1. O vacancy plus N close to the interface between monoclinic-phase HfO<sub>2</sub>(001) and amorphous SiO<sub>2</sub>, defect depth 1.5 Å from interface 1, host m-HfO<sub>2</sub>: HSE06 (remark: one site in one model; not checked against measurements) binding energy of N relative to a free N atom (positive if bound), charge state 0 before and after binding 6.47 eV, binding energy of N relative to a free N atom (positive if bound), charge state -1 before and after binding 9.70 eV, binding energy (positive if bound) relative to a free N atom (Fermi level at the CBM of monoclinic HfO2) 9.70 eV